Computed values

bare Ru(0001), (benzene)(1,3-cyclohexadiene)ruthenium adsorbed on a full inhibitor layer of bis(dimethylamino)dimethylsilane (bound by SiMe2(NMe2)2 → SiC6H17N2* + ½ H2; 1.9 per nm²), 1.57 nm² cell; r2SCAN+rVV10; nearest-neighbour distance from the molecule's C to inhibitor H: 2.51 Å; precursor Ru height above the top non-hydrogen atom of the undisturbed layer: 1.6 Å; net Bader charge of the adsorbed molecule: -0.01 e
amorphous HfO2 with 6.7 OH/nm², (cyclopentadienyl)tris(dimethylamido)hafnium adsorbed on a full inhibitor layer of aniline (bound by aniline + OH* → C6H6N* + H2O; 4.2 per nm²), 1.19 nm² cell; r2SCAN+rVV10 (remark: one patch of a glass that a learned potential made); nearest-neighbour distance from the molecule's C to inhibitor H: 2.63 Å; precursor Hf height above the top non-hydrogen atom of the undisturbed layer: 1.8 Å; net Bader charge of the adsorbed molecule: 0.00 e
bare Mo(110), Mo(CO)6 adsorbed on a full inhibitor layer of acetylacetone (enol) (bound by Hacac → C5H7O2* + ½ H2; 3.3 per nm²), 1.54 nm² cell; r2SCAN+rVV10; nearest-neighbour distance from the molecule's C to inhibitor H: 2.71 Å; precursor Mo height above the top non-hydrogen atom of the undisturbed layer: 3.4 Å; net Bader charge of the adsorbed molecule: -0.04 e
amorphous Si3N4 with surface densities of 4.3 NH2 and 4.3 NH per nm², tricarbonyl(trimethylenemethane)ruthenium adsorbed on a full inhibitor layer of benzenethiol (bound by PhSH + NH2* → C6H5S* + NH3; 3.4 per nm²), 1.16 nm² cell; r2SCAN+rVV10 (remark: one patch of a glass that a learned potential made; the slab has a lower form); nearest-neighbour distance from the molecule's C to inhibitor H: 2.62 Å; precursor Ru height above the top non-hydrogen atom of the undisturbed layer: 1.8 Å; net Bader charge of the adsorbed molecule: -0.02 e
Cu (111), bare, (cyclopentadienyl)tris(dimethylamido)hafnium adsorbed on a full inhibitor layer of 1-hexyne (bound by BuCCH → C6H9* + ½ H2; 6.1 per nm²), 1.48 nm² cell; r2SCAN+rVV10; nearest-neighbour distance from the molecule's C to inhibitor H: 2.74 Å; precursor Hf height above the top non-hydrogen atom of the undisturbed layer: 4.5 Å; net Bader charge of the adsorbed molecule: 0.01 e
amorphous Al2O3 with 7.2 OH/nm², bis(cyclopentadienyl)dihydridomolybdenum adsorbed on a full inhibitor layer of (dimethylamino)trimethylsilane (bound by SiMe3(NMe2) + H* → SiC3H9* + C2H7N; 2.7 per nm²), 1.11 nm² cell; r2SCAN+rVV10 (remark: one patch of a glass that a learned potential made; the slab has a lower form); nearest-neighbour distance from the molecule's C to inhibitor H: 2.63 Å; precursor Mo height above the top non-hydrogen atom of the undisturbed layer: 1.4 Å; net Bader charge of the adsorbed molecule: 0.01 e
bare TiN(100) surface, bis(ethylcyclopentadienyl)ruthenium adsorbed on a full inhibitor layer of 1-hexyne (bound by BuCCH → C6H9* + ½ H2; 5.6 per nm²), less one molecule per cell,, 1.78 nm² cell; r2SCAN+rVV10 (remark: its electronic state is in doubt); nearest-neighbour distance from the molecule's C to inhibitor H: 2.75 Å; precursor Ru height above the top non-hydrogen atom of the undisturbed layer: 2.0 Å; net Bader charge of the adsorbed molecule: 0.02 e
W (110), bare, bis(ethylbenzene)molybdenum adsorbed on a full inhibitor layer of bis(dimethylamino)dimethylsilane (bound by SiMe2(NMe2)2 → SiC4H12N* + C2H6N*; 1.3 per nm²), 1.48 nm² cell; r2SCAN+rVV10; nearest-neighbour distance from the molecule's C to inhibitor H: 2.54 Å; precursor Mo height above the top non-hydrogen atom of the undisturbed layer: 3.0 Å; net Bader charge of the adsorbed molecule: 0.05 e